DFT results

r2SCAN+rVV10 predicts that H2Se adsorbed on fluorinated α-Al2O3(0001), with 15.3 bridging F per nm² (coverage 0.73 per nm², intact) has a min. nonbonded d(Se···F), Se in adsorbate, F in surface of 3.62 Å and a largest Δr(Se–H) upon adsorption of 0.001 Å.